| Crystal | System | Theory | Remark | Result |
|---|---|---|---|---|
| reaction cyclo[CH2CHCHCHCHCH]* → C6H6* + H* on Mo/Si-terminated tetragonal MoSi2(110) | - | optB88-vdW//rev-vdW-DF2 | not checked against measurements | reaction energy E_rxn, non-interacting separate adsorbates -0.01 eV |
| clean Si(111)-2×2 with adatoms | reaction H2Se(g) → SeH* + H* (dissociative adsorption; SeH goes to the Si adatom and H to the Si rest atom) at an adatom and the nearest rest atom (bare Si and bare Si), 1.54 nm² cell | r2SCAN+rVV10 | not checked against measurements | overall reaction energy, from the separated reactants to the product -2.43 eV |
| Al(N(CH3)2)(CH3)* → Al(CH3)* + N(CH3)2* on the Al-terminated D0_23-ZrAl3(110) surface | - | optB88-vdW//rev-vdW-DF2 | this method puts whole depositions too far uphill | reaction energy E_rxn, non-interacting separate adsorbates -0.02 eV |
| loss of one N atom from adsorbed CH3C(CH2)(CH3)N to the Mo(110) surface, leaving CH3C(CH2)CH3* and N*, at a boron precoverage of 23.2 atoms per nm² | 1.12 nm² cell | r2SCAN+rVV10//rev-vdW-DF2 | not checked against measurements | reaction energy E_rxn, non-interacting separate adsorbates -0.28 eV |
| reaction CNH2* → NH2* + C* on Al/Cu-terminated η2-CuAl(001) (axes b < c < a) | - | rev-vdW-DF2 | not checked against measurements | reaction energy E_rxn, non-interacting separate adsorbates -0.88 eV |
| bare InAs(001)-β2(2×4) | reaction H2O(g) → OH* + H* (dissociative adsorption) at the two atoms of one dimer (bare As and bare As), the dimer is a top one, 2.96 nm² cell | RPBE//r2SCAN+rVV10 | not checked against measurements | overall reaction energy, from the separated reactants to the product 1.42 eV |
| ring-opening reaction of cyclo[CCCHCCH(O)CH]* to adsorbed CHCCCHCCHO over Ir(100) | - | rev-vdW-DF2 | not checked against measurements | reaction energy E_rxn, non-interacting separate adsorbates -1.77 eV |
| reaction Si2H6* → 2 SiH3* on Ru/Si-terminated CsCl-type RuSi(110) precovered with 2.1 tmm per nm² | 0.97 nm² cell, tmm: trimethylenemethane | r2SCAN+rVV10//rev-vdW-DF2 | not checked against measurements; an adsorbate has partly split; it may split as it lands | reaction energy E_rxn, non-interacting separate adsorbates -0.48 eV |